According to HSE06, Rb2Hg(TeO3)2 (space group C2/m) has a formation energy of -1.10 eV/atom.